Computed values

r2SCAN meta-GGA predicts that the Iᵢ defect in TiSi (titanium silicide) in Pnma (most stable site, I takes a site of Si and pushes that atom out, I next to 7 Ti and 4 Si, host Si displaced off the lattice sites) has an I Bader charge of -0.98 e and a Bader atomic volume of iodine of 23.8 Å³.